Computed values

1. BaSrCdAs2 (Cmc21): DFT (r2SCAN) density ρ 5.280 g/cm3, mean distance to the closest neighbouring atom 2.930 angstrom, length of lattice vector a 4.547 angstrom, unit-cell parameter b 17.65 angstrom, c-axis length 7.635 angstrom, mean Cd-site bond distance (CN = 4) 2.795 angstrom
2. KLaBaF6 (P3): DFT-PBEsol density ρ 4.933 g/cm3, mean distance to the closest neighbouring atom 2.483 angstrom, length of lattice vector a 6.599 angstrom, c-axis length 3.832 angstrom, mean Ba-site bond distance (CN = 9) 2.679 angstrom
3. YCu3P (I4mm): DFT-PBEsol density ρ 6.948 g/cm3, mean distance to the closest neighbouring atom 2.408 angstrom, length of lattice vector a 3.839 angstrom, c-axis length 10.07 angstrom, average distance from the Cu site to the atoms in its nearest-neighbour shell 2.306 angstrom
4. CsScO2 (P63/mmc): DFT-PBEsol density ρ 5.560 g/cm3, mean distance to the closest neighbouring atom 2.373 angstrom, length of lattice vector a 3.306 angstrom, c-axis length 13.25 angstrom, mean Sc-site bond distance (CN = 6) 2.176 angstrom
5. TaFeCoSi (F-43m): DFT (r2SCAN) density ρ 10.87 g/cm3, mean distance to the closest neighbouring atom 2.524 angstrom, length of lattice vector a 5.828 angstrom, mean Ta-site bond distance (CN = 8) 2.524 angstrom
6. NaLi2PBr6 (R-3): DFT (r2SCAN) density ρ 3.458 g/cm3, mean distance to the closest neighbouring atom 2.643 angstrom, length of lattice vector a 6.668 angstrom, c-axis length 20.48 angstrom, mean P-site bond distance (CN = 6) 2.590 angstrom
7. zinc-blende CdSe (F-43m), -1% biaxial strain in the (110) plane: hybrid DFT (HSE06) density ρ 5.539 g/cm3, mean distance to the closest neighbouring atom 2.648 angstrom, minimum first-shell coordination distance d_min of Cd 2.648 angstrom, longest Cd bond length in the first coordination shell 2.654 angstrom, ε_⊥ (normal to the (110) plane) 0.970 %; vs experimental value: unstrained CdSe (zinc blende, F-43m): density = 5.66 g/cm³
8. Pb2CdSe2Te (P3m1): hybrid DFT (HSE06) density ρ 7.804 g/cm3, mean distance to the closest neighbouring atom 3.008 angstrom, length of lattice vector a 4.339 angstrom, c-axis length 10.60 angstrom, mean Cd-site bond distance (CN = 6) 2.970 angstrom
9. LuScO2S (P4mm): DFT (r2SCAN) density ρ 5.691 g/cm3, mean distance to the closest neighbouring atom 2.168 angstrom, length of lattice vector a 3.772 angstrom, c-axis length 5.823 angstrom, mean Lu-site bond distance (CN = 4) 2.243 angstrom
10. BaLuCu2Ge2 (P-3m1): DFT (r2SCAN) density ρ 7.521 g/cm3, mean distance to the closest neighbouring atom 2.722 angstrom, length of lattice vector a 4.322 angstrom, c-axis length 7.979 angstrom, mean Lu-site bond distance (CN = 12) 2.904 angstrom
11. CdHg2Zn2S5 (R3m): DFT (r2SCAN) density ρ 5.765 g/cm3, mean distance to the closest neighbouring atom 2.420 angstrom, length of lattice vector a 4.008 angstrom, c-axis length 49.98 angstrom, mean Cd-site bond distance (CN = 4) 2.513 angstrom
12. Cs2K2OBr2 (I4/mmm): hybrid DFT (HSE06) density ρ 3.360 g/cm3, mean distance to the closest neighbouring atom 2.950 angstrom, length of lattice vector a 5.323 angstrom, mean Br-site bond distance (CN = 9) 3.703 angstrom